DFT results

PBEsol ΔSCF on r2SCAN+rVV10 geometries run on hydroxylated m-ZrO2(-111) slab with 4.5 bridge-bonded OH per nm² of surface, surface Zr atom (bonded to 6 O, and to O of the adsorbate; 1.6 Å below the adsorbate-free surface's top heavy atom) beside the adsorbed product of the step O-Hf(C5H5)(NMe2)2* + H2O → O-Hf(C5H5)(NMe2)(OH)* + HNMe2 (earlier: HfCp(NMe2)3 binds at O-H and loses NMe2 as HNMe2), coverage 0.75 per nm² (remark: its lab check passed, but had no case like this; the product may have lower forms; less sure for a transition metal in a compound) finished: EB(Zr 3d5/2) − EB(substrate Zr 3d5/2) = 0.02 eV